Simulation summary

compound, symmetry, functional, result
Ba6PdSe5, C2/m, r²SCAN+rVV10, r.m.s. amplitude of vibration of barium parallel to the a axis at 298 K 0.109 Å; b-axis RMS displacement of Ba at 298 K 0.109 Å; root-mean-square displacement of barium along the c axis at 298 K 0.109 Å; r.m.s. amplitude of vibration of palladium parallel to the a axis at 298 K 0.139 Å; b-axis RMS displacement of Pd at 298 K 0.139 Å; root-mean-square displacement of palladium along the c axis at 298 K 0.140 Å
Ca2LaNbO6, R3, r2SCAN meta-GGA, root-mean-square displacement of calcium along the c axis at 298 K 0.093 Å; r.m.s. amplitude of thermal vibration of Ca transverse to the c-axis at T = 298 K 0.083 Å; root-mean-square displacement of lanthanum along the c axis at 298 K 0.091 Å; r.m.s. amplitude of thermal vibration of La transverse to the c-axis at T = 298 K 0.083 Å; root-mean-square displacement of niobium along the c axis at 298 K 0.074 Å; r.m.s. amplitude of thermal vibration of Nb transverse to the c-axis at T = 298 K 0.065 Å